Q: What does DFT (r2SCAN) give for an O atom (bonded to 3 In at 2.10 to 2.13 Å) in amorphous In2O3 (defect-free, quenched sample 1) (remark: such values missed their lab check; a learned potential made the glass)?
A: The ¹⁷O quadrupole coupling constant (C_Q) is 4.28 MHz and the quadrupolar asymmetry parameter η_Q is 0.74.

Q: What does B2GP-PLYP-D3(BJ)//ωB97X-D3(BJ) give for the gas-phase ion-pair formation e⁻ + GeH2(NCMe) → GeH2⁻ + MeCN⁺ + e⁻ (NCMe: acetonitrile) (remark: not checked against measurements)?
A: The reaction threshold energy from thermochemistry at 0 K is 11.75 eV.

Q: What does DFT (PBEsol) give for wurtzite Al0.83Sc0.17N with In on 8.33% of the cation sites (stress-free, one quasi-random Al36Sc8In4N48 cell, single domain) (remark: not checked against measurements)?
A: The 33 component of the piezoelectric stress tensor e is 1.89 C/m2, the 31 component of the piezoelectric stress tensor e is -0.68 C/m2, the 15 component of the piezoelectric stress tensor e is -0.33 C/m2 and the thin-film piezoelectric stress constant e31,f (clamped) is -1.55 C/m2.

Task: estimate the rev-vdW-DF2 result for gaseous C8H24N4O4Si (SMILES CN(C)O[Si](ON(C)C)(ON(C)C)ON(C)C) (from the crystal with space group P21/c, 4 formula units per primitive cell).
Answer: permanent dipole moment 1.57 D and Si-O bond length (avg.) 1.661 Å